First-principles data

Crystal; Space group; Case; Theory; Remark; Result; expt.
CrCdInF₆; P312; -; LDA+U; -; lowest Γ-point phonon frequency excluding acoustic modes (imaginary reported as negative) 49.48 cm^-1; -
ScZrP₂; R3̄m; -; MACE-MPA-0 (machine-learned potential); -; lowest Γ-point phonon frequency excluding acoustic modes (imaginary reported as negative) 152.9 cm^-1; -
TlSbF₆; R3̄; -; DFT-HSE06; -; lowest Γ-point phonon frequency excluding acoustic modes (imaginary reported as negative) 28.92 cm^-1; -
IrSb₃; Im3̄; (111)-plane biaxial strain: -2.4%; DFT-PBEsol; -; "lowest Γ-point phonon frequency excluding acoustic modes (imaginary reported as negative) 79.04 cm^-1; directionally averaged lattice thermal conductivity κL at 300 K 18.35 W m⁻¹ K⁻¹; in-plane (⊥ c) lattice thermal conductivity at 300 K 18.37 W m⁻¹ K⁻¹; c-axis lattice thermal conductivity at 300 K 18.29 W m⁻¹ K⁻¹; directionally averaged lattice thermal conductivity at 300 K without isotope scattering 18.51 W m⁻¹ K⁻¹"; unstrained IrSb3 (skutterudite, Im-3): thermal conductivity 16 W/(m K) (approximate), thermal conductivity 20 W/(m K) (polycrystal, 298 K, hot-pressed), thermal conductivity 16 W/(m K) (298 K, lattice part)
Zr₄RuCu; Cmmm; (100)-plane biaxial strain: -0.5%; PET-OMAD-S (machine-learned potential); -; lowest Γ-point phonon frequency excluding acoustic modes (imaginary reported as negative) 86.62 cm^-1; -
NbIr; P4/mmm; -; SevenNet-l3i5 (machine-learned potential); -; lowest Γ-point phonon frequency excluding acoustic modes (imaginary reported as negative) 74.46 cm^-1; -
HfSSe; P6₃mc; -; r²SCAN+D3(BJ); -; lowest Γ-point phonon frequency excluding acoustic modes (imaginary reported as negative) 17.81 cm^-1; -
NaLiAu2Pb2Te4; P2; -; PET-OMat-S (machine-learned potential); -; lowest Γ-point phonon frequency excluding acoustic modes (imaginary reported as negative) 24.73 cm^-1; -
ordered Mg₀.₂₅Zn₀.₇₅Se; R3m; at the lattice parameters of CdZn₃Se₄; DFT-r2SCAN; -; lowest Γ-point phonon frequency excluding acoustic modes (imaginary reported as negative) 41.39 cm^-1; -
ordered Cd₀.₈Mg₀.₂S; I4̄m2; -; DFT-r2SCAN; -; "lowest Γ-point phonon frequency excluding acoustic modes (imaginary reported as negative) 43.16 cm^-1; mean clamped-ion dielectric constant 5.073; long-wavelength index of refraction (isotropic average) 2.252"; -
AsSe₂; C2/m; -; DFT (LDA); -; lowest Γ-point phonon frequency excluding acoustic modes (imaginary reported as negative) 49.76 cm^-1; -
ZnAs2; Pna21; on the lattice of ZnP2; DFT-HSE06; -; lowest Γ-point phonon frequency excluding acoustic modes (imaginary reported as negative) 40.71 cm^-1; -
AgLiSn₂Br₆; R3; at the lattice parameters of NaLiSn₂Br₆; DFT-r2SCAN; -; "lowest Γ-point phonon frequency excluding acoustic modes (imaginary reported as negative) 34.07 cm^-1; mean clamped-ion dielectric constant 4.075; long-wavelength index of refraction (isotropic average) 2.019; Δn (ne − no) -0.032"; -
AlB2-type ScZn₂; -; -; PET-MAD-S 1.6 (machine-learned potential); -; lowest Γ-point phonon frequency excluding acoustic modes (imaginary reported as negative) 109.7 cm^-1; -
Mn₂CoAl; F4̄3m; +1.5% [110]/[001] shear strain; DFT-r2SCAN; -; lowest Γ-point phonon frequency excluding acoustic modes (imaginary reported as negative) 162.8 cm^-1; -
Ta2Nb2CN; P3m1; +1% biaxial strain in the (0001) plane; DFT-r2SCAN; -; lowest Γ-point phonon frequency excluding acoustic modes (imaginary reported as negative) 71.54 cm^-1; -
GeCu2O4; C2/c; +2.4% uniaxial strain along [100]; DFT-HSE06; -; lowest Γ-point phonon frequency excluding acoustic modes (imaginary reported as negative) 116.8 cm^-1; -
alpha′-Ag3In; Pm-3m; -1% uniaxial strain along [111]; DFT-HSE06; doubtful: the k-mesh, or the interpolation on it, may be too coarse; lowest Γ-point phonon frequency excluding acoustic modes (imaginary reported as negative) 91.87 cm^-1; -
ordered Ge₀.₂₅Si₀.₇₅; P4̄m2; pressurized to 0.5 GPa; DFT-PBEsol; -; "lowest Γ-point phonon frequency excluding acoustic modes (imaginary reported as negative) 114.4 cm^-1; directionally averaged lattice thermal conductivity κL at 300 K 72.62 W m⁻¹ K⁻¹; in-plane (⊥ c) lattice thermal conductivity at 300 K 76.30 W m⁻¹ K⁻¹; directionally averaged lattice thermal conductivity at 300 K without isotope scattering 79.99 W m⁻¹ K⁻¹"; Ge0.25Si0.75 (alloy, amorphous): thermal conductivity 0.76 W/(m K) (298 K, sputtered film, out-of-plane), thermal conductivity 0.76 W/(m K) (film, differential 3-omega)
Ga₆N₂P₂SbAs; P1; -; DFT-PBEsol; -; lowest Γ-point phonon frequency excluding acoustic modes (imaginary reported as negative) 67.61 cm^-1; -
Rb2AgRhH6; P-3m1; -1.5% biaxial strain in the (0001) plane; DFT-r2SCAN; -; "lowest Γ-point phonon frequency excluding acoustic modes (imaginary reported as negative) 15.66 cm^-1; mean clamped-ion dielectric constant 3.470; long-wavelength index of refraction (isotropic average) 1.863; Δn (ne − no) 0.390"; -
Mg₂GeO₄; Imma; -; PET-OMAD-S (machine-learned potential); -; "lowest Γ-point phonon frequency excluding acoustic modes (imaginary reported as negative) 147.4 cm^-1; directionally averaged lattice thermal conductivity κL at 300 K 17.94 W m⁻¹ K⁻¹; directionally averaged lattice thermal conductivity at 300 K without isotope scattering 18.38 W m⁻¹ K⁻¹"; -
CdZn₄Se₃Te₂; R3m; -; PET-MAD-S 1.6 (machine-learned potential); -; lowest Γ-point phonon frequency excluding acoustic modes (imaginary reported as negative) 26.26 cm^-1; -
fluorite CdF₂; Fm3̄m; under uniaxial strain of -1.5% in the [111] direction; DFT-r2SCAN; -; lowest Γ-point phonon frequency excluding acoustic modes (imaginary reported as negative) 227.0 cm^-1; -